Si(100)-(2×1), with one Cl on each dimer atom, etch step Cl2(g) → Cl (on the site's neighbour Si and the site's own Sn) + Cl (on the site's own Sn), with the surface's Si-Sn (the named bond) parted (the first reaction of Cl2 near the Sn-Si back bond of (*Si)2SnCl2; once the site has reacted with 1 Cl2; Sn in place of the reacting Si atom), 1.18 nm² cell; transition-state theory on r²SCAN+rVV10 (remark: this method missed its lab check on barriers; a higher saddle may lie on the way; another bond may react more easily; includes the strain of a crowded layer); log10 reaction rate (s⁻¹ per free site, from gas, 1 Torr, 25 °C) -9.6; log10 reaction rate (s⁻¹ per free site, from gas, 1 Torr, 250 °C) -4.5; log10 reaction rate (s⁻¹ per free site, from gas, 1 Torr, 600 °C) -1.6; common logarithm of the rate coefficient in s⁻¹ for crossing the barrier from the adsorbed state at 25 °C -3.7; common logarithm of the rate coefficient in s⁻¹ for crossing the barrier from the adsorbed state at 250 °C 3.0; common logarithm of the rate coefficient in s⁻¹ for crossing the barrier from the adsorbed state at 600 °C 6.5